DFT results

* Zr3Ir4 in R-3, Au substituting for Ir (14-fold site), 1 in 16: LAK (remark: doubtful: it includes the strain energy of another functional's geometry) ΔE_sub 0.15 eV
* CaFe2Al3 in Cmcm, neutral Al vacancy (8-fold site), 24-atom cell, from the pure elements: SOGGA (remark: doubtful: it includes the strain energy of another functional's geometry) defect formation energy 2.77 eV
* ordered SrNi2Mg2.5Zn0.5 in Cmmm: r2SCAN-L (remark: doubtful: the cell and its end members may not have kept one structure) ΔE_mix vs. P6/mmm SrNi2Zn3 and P6/mmm SrNi2Mg3 -0.273 meV atom⁻¹
* gamma′-Co4N, Sn_Co (12-fold site), site fraction 1/32: PBEsol+DMFT highest long-lived on-site d-electron moment in the paramagnetic (PM) phase 1.788 μB, largest instantaneous d-electron local moment 1.939 μB
* CuSiO3 in Pmma, Fe_Cu, site fraction 1/8: rVV10 (remark: not the ground state; doubtful: the cell isn't fully relaxed) ΔE_sub -0.45 eV
* MnNi2Cu (100) in I4/mmm, film thickness 5.4 Å: GGA-PBEsol net spin moment 1.19 μB/atom
* Ba2BiNbO6 in C2/c, Zr_Bi, site fraction 1/4: HSE06 hybrid DFT (remark: doubtful: it includes the strain energy of another functional's geometry) ΔE_sub -6.04 eV
* MgHf2Ni2, (100) film, about 7 Å thick (on the ordered crystal's own axes), with Ti for the outermost Hf: rev-vdW-DF2 net spin moment 0.05 μB/atom